Compound; Symmetry; Functional; Result
LiNaGeF6; P321, no. 150; r2SCANh; enthalpy of formation -3.0 eV per atom
Zn3PtPdK; P-6m2, no. 187; r2SCAN meta-GGA; enthalpy of formation -0.4 eV per atom
KFe2As2; I4/mmm; r2SCAN meta-GGA; volume per atom 22 Å^3/atom
Mg2ScSi2; P4/mmm, no. 123; r2SCAN meta-GGA; "calculated density 2.62 g/cm3; cohesive energy (E_coh) 3.60 eV per atom; density of states at the Fermi energy 0.34 per eV per atom"